Simulation summary

At the HSE06 level, ZnInGaSnO6 (R3, rhombohedral) shows a cell volume per atom of 11.1 Å³/atom.
According to r2SCAN+rVV10, Nb3Ag (Pm-3n) (remark: the magnetic order is undecided) has a largest local moment of 0.14 Bohr magnetons, a μ_0M_s of 0.11 T, a magnitude of the spin polarization at the Fermi level of 9 % and a magnetic energy difference ΔE = E_other − EFM (lowest-energy other order) of 3 meV per magnetic atom.